{"compound": "Br₃GaY₃", "space_group": "No. 221", "method": "r²SCAN", "phonon-limited resistivity at 300 K along the most conductive direction (r2SCAN) [μΩ·cm]": 33.66, "ratio of the largest to the smallest principal resistivity calculated with r2SCAN": 1, "phonon-limited electrical resistivity at 77 K from the Ziman formula [μΩ·cm]": 5.68, "phonon-limited temperature coefficient of resistivity α (r2SCAN, 300 K) [% per K]": 0.36, "τ_Drude (300 K, r2SCAN) [fs]": 18.0, "plasma energy ħω_p (r2SCAN) [eV]": 2.84}